r2SCAN run on Ag2Ba2CoO2Se2 in I4/mmm, (103)-oriented surface, terminated by half a plane of OSe2, with BaAg beneath, from the bulk band edges finished: ionization energy = 4.72 eV
HSE06 run on C6H8CdI2N4 in C2/c, (201)-oriented surface, H-terminated, with H (out of NH), C, C, half a plane of I, C, N (out of NH), H and N beneath, from the bulk band edges finished: ionization energy = 5.93 eV
r2SCAN run on BeN4Si2Zn in I-4, (102)-oriented surface, N-terminated, with ZnBeSi2N3 beneath, from the bulk band edges finished: ionization energy = 6.69 eV
r²SCAN+U run on trirutile O6Ta2V, (110)-oriented surface, terminated by 2 O, with O beneath, from the bulk band edges finished: ionization energy = 5.28 eV
HSE06 run on Ba4HfO6 in R-3c, (11-20)-oriented surface, terminated by 2 Ba, with 2 O beneath, from the bulk band edges finished: ionization energy = 4.16 eV
HSE06 run on KNH2SO3 in Pbcm, (010) surface, ending in 2 O over 2 H, from the bulk band edges finished: ionization energy = 8.29 eV
r²SCAN+rVV10 run on Mg2Ga2SeS4 in P-3m1, (0001) surface, ending in S over Ga, from the bulk band edges finished: ionization energy = 5.08 eV
r²SCAN+U run on IrMnO6Sr in P312, (0001)-oriented surface, terminated by half a plane of Sr, with 3 O beneath, from the bulk band edges finished: ionization energy = 3.45 eV